{"formula": "Mg3NF3", "sg": "Pm-3m", "xc": "r²SCAN+rVV10", "bulk modulus [GPa]": 122}
{"formula": "MgAl4As4Te", "sg": "Cmc21", "xc": "r²SCAN+rVV10", "bulk modulus [GPa]": 66}
{"formula": "Sc3N2S", "sg": "P6_3/mmc", "xc": "r2SCAN", "bulk modulus [GPa]": 166}
{"formula": "W5N8", "sg": "P6_3/mmc", "xc": "r2SCAN", "bulk modulus [GPa]": 248}
{"formula": "GaPtIrTa2Ge", "sg": "R3m", "xc": "r2SCAN", "bulk modulus [GPa]": 204}
{"formula": "Au4PtPd4Ta", "sg": "Cmmm", "xc": "r2SCAN", "bulk modulus [GPa]": 182}
{"formula": "La3Ge2Si", "sg": "Cmcm", "xc": "r2SCAN", "bulk modulus [GPa]": 65}
{"formula": "LiLa2SbO6", "sg": "P21/c", "xc": "r2SCAN", "bulk modulus [GPa]": 98}